T2-MgAl2C2
functional: r2SCANh
calculated minimum direct band gap: 3.97 eV
crystallographic density Dx: 3.00 g/cm3
E_compound − E_competing phases: -37 meV/atom

Be2B2O5 [Ccc2]
functional: r2SCAN meta-GGA
crystallographic density Dx: 2.95 g/cm3
E_coh per atom: 6.49 eV per atom